{"formula": "La2ScZrP4", "sg": "P2/m", "xc": "r2SCAN meta-GGA", "formation energy [eV/atom]": -1.70}
{"formula": "Ge2Pb7C", "sg": "R3m", "xc": "optB86b-vdW", "formation energy [eV/atom]": 0.67}
{"formula": "Cd2HgZn3O6", "sg": "P3m1", "xc": "MACE-MPA-0 (machine-learned potential)", "formation energy [eV/atom]": -1.17}
{"formula": "PbTiF6", "sg": "Fm-3m", "xc": "DFT-LDA", "formation energy [eV/atom]": -3.17}
{"formula": "Li2HfI6", "sg": "R-3", "xc": "PET-OMAD-S+D3(BJ) (machine-learned potential)", "formation energy [eV/atom]": -1.40}
{"formula": "Cs2PbClI2Br3", "sg": "Fmm2", "xc": "r2SCAN meta-GGA", "formation energy [eV/atom]": -1.37}
{"formula": "ordered In0.25Al0.75P0.5Sb0.25As0.25", "sg": "Cm", "xc": "PET-OMAD-S (machine-learned potential)", "formation energy [eV/atom]": -0.31}
{"formula": "Be2GePbP4", "sg": "I-4", "xc": "DFT-LDA", "remark": "doubtful: it includes the strain energy of another functional's geometry", "formation energy [eV/atom]": -0.15}
{"formula": "LiCaP", "sg": "P63/mmc", "xc": "r2SCAN meta-GGA", "formation energy [eV/atom]": -1.18}
{"formula": "LaYGeSe", "sg": "R3m", "xc": "PET-MAD-S 1.6 (machine-learned potential)", "formation energy [eV/atom]": -1.65}
{"formula": "BeCu2SnTe4", "sg": "I-4", "xc": "r2SCAN meta-GGA", "formation energy [eV/atom]": -0.24}
{"formula": "AlGa3N3Sb", "sg": "Cm", "xc": "DFT (PBEsol)", "formation energy [eV/atom]": -0.22}